At the HSE level, a Ga vacancy near the interface of pseudomorphic Al0.25Ga0.75N on GaN(0001) (6.1 Å into the Al0.25Ga0.75N from interface 2, the N face, (000-1), of GaN against Al0.25Ga0.75N, at a site bonded to 4 N) (remark: one site in one model; this method missed its lab check) shows a vertical trap level above E_V of GaN, charge state -1 → -2 of 2.29 eV, an E_rel (q: -1 → -2, after the vertical transition) of 0.62 eV, a vertical trap level above E_V of GaN, charge state -2 → -1 of 1.13 eV, an E_rel (q: -2 → -1, after the vertical transition) of 0.54 eV and a 1D configuration coordinate offset ΔQ, charge states -1/-2 of 1.6 amu^½ Å. At the HSE level, a near-interface Ga vacancy, SiO2 on the polar faces of GaN (depth 3.3 Å in GaN, interface 1 = Ga-polar (0001) GaN meeting SiO2, 4 N nearest neighbours) (remark: one site in one model; not converged with the cell's size; this method missed its lab check) shows a vertical trap level above E_V of GaN, charge state -1 → -2 of 2.33 eV, an E_rel (q: -1 → -2, after the vertical transition) of 0.68 eV, a vertical trap level above E_V of GaN, charge state -2 → -1 of 1.07 eV, an E_rel (q: -2 → -1, after the vertical transition) of 0.58 eV and a 1D configuration coordinate offset ΔQ, charge states -1/-2 of 2.1 amu^½ Å.